Calculated properties

non-crystalline SiO2 having 1.4 free OH groups per nm² of surface, one impact of a neutral 25 eV Kr atom, incident along the normal, aimed at a point 0.1 Å from the highest Si atom, on a line that passes 1.28 Å from O at the top and 1.96 Å from H 0.1 Å above the top, slab at 0 K, at the moment of the greatest force on the projectile / r²SCAN molecular dynamics (remark: one trajectory, not a mean; a learned potential made the glass) / force felt by the impacting particle 26.3 eV/Å / projectile–nearest Si distance 1.77 Å / depth of the impinging particle referenced to the topmost atom of the host (positive downwards) -0.58 Å